When NbMo5 [Cmmm] is calculated with r2SCAN meta-GGA, the resistivity ρa at room temperature is 5.4 μΩ cm, the b-axis resistivity at room temperature is 5.9 μΩ cm and the ρ (I ∥ c) at room temperature is 5.8 μΩ cm.
We ran r2SCAN meta-GGA on rankinite (Ca3Si2O7) (300 K) and found that its single-grain lattice thermal conductivity κl (a axis, 100 nm grain) is 1.7 W/(m K), its intragrain lattice thermal conductivity along b for a grain size of 100 nm is 1.4 W/(m K) and its intragranular κ_lat along the c axis (grain size 100 nm) is 1.5 W/(m K).
We ran r²SCAN+U on MnVF4 [P21/c] and found that its Mn rms displacement from equilibrium along a, ⟨u_a²⟩^(1/2), at 298 K is 0.091 Å, its Mn rms displacement from equilibrium along b, ⟨u_b²⟩^(1/2), at 298 K is 0.096 Å, its rms displacement of Mn along c at 298 K is 0.092 Å, its V rms displacement from equilibrium along a, ⟨u_a²⟩^(1/2), at 298 K is 0.081 Å, its V rms displacement from equilibrium along b, ⟨u_b²⟩^(1/2), at 298 K is 0.084 Å and its rms displacement of V along c at 298 K is 0.081 Å.
We ran r²SCAN+rVV10 and r²SCAN on Pd3V2S8 [P-3m1] and found that its effective longitudinal optical phonon frequency is 35 meV.